Calculated properties

We ran r2SCAN+U on Sr4FeSbO8 [Cmmm, #65] and found that its first-order pressure coefficient of the electronic gap is 6.4 meV/GPa, its computed ∂Eg/∂(ln V) is -0.80 eV, its computed volume deformation potential of the minimum direct band gap is -0.96 eV, its fractional change in magnetic moment per fractional change in volume is 0.02 and its bulk modulus under hydrostatic loading is 125 GPa.
We ran r2SCAN+U+rVV10 on Rb2MnBr4 [I4/mmm, #139] and found that its first-order pressure coefficient of the electronic gap is 100 meV/GPa, its computed ∂Eg/∂(ln V) is -2.10 eV, its computed volume deformation potential of the minimum direct band gap is -0.16 eV, its fractional change in magnetic moment per fractional change in volume is 0.09 and its bulk modulus under hydrostatic loading is 21.0 GPa.
When antifluorite Na2Se is calculated with r2SCAN+rVV10, the first-order pressure coefficient of the electronic gap is 111 meV/GPa, the computed ∂Eg/∂(ln V) is -3.04 eV, the computed volume deformation potential of the minimum direct band gap is -3.04 eV and the bulk modulus under hydrostatic loading is 27.3 GPa.
We ran r2SCAN+rVV10 on C13H19NO3 [P2_1, #4] and found that its first-order pressure coefficient of the electronic gap is -129 meV/GPa, its computed ∂Eg/∂(ln V) is 1.76 eV, its computed volume deformation potential of the minimum direct band gap is 1.40 eV and its bulk modulus under hydrostatic loading is 13.6 GPa.
We ran r2SCAN on SrGa2O4 [P21] and found that its first-order pressure coefficient of the electronic gap is 31.4 meV/GPa, its computed ∂Eg/∂(ln V) is -2.24 eV, its computed volume deformation potential of the minimum direct band gap is -2.24 eV and its bulk modulus under hydrostatic loading is 71.2 GPa.
When CsSm2CuSe4 [Cmcm, #63] is calculated with r2SCAN+rVV10 (remark: 4f levels left out), the first-order pressure coefficient of the electronic gap is -47.8 meV/GPa, the computed ∂Eg/∂(ln V) is 2.40 eV, the computed volume deformation potential of the minimum direct band gap is 1.65 eV and the bulk modulus under hydrostatic loading is 50.3 GPa.
When Y2TiS5 [Pnma, #62] is calculated with r2SCAN, the first-order pressure coefficient of the electronic gap is -2.3 meV/GPa, the computed ∂Eg/∂(ln V) is 0.20 eV, the computed volume deformation potential of the minimum direct band gap is 0.26 eV and the bulk modulus under hydrostatic loading is 89.6 GPa.
When K3Ti(O2)2F3 [Cmcm, #63] is calculated with r2SCAN, the first-order pressure coefficient of the electronic gap is 26.5 meV/GPa, the computed ∂Eg/∂(ln V) is -1.04 eV, the computed volume deformation potential of the minimum direct band gap is -1.04 eV and the bulk modulus under hydrostatic loading is 39.3 GPa.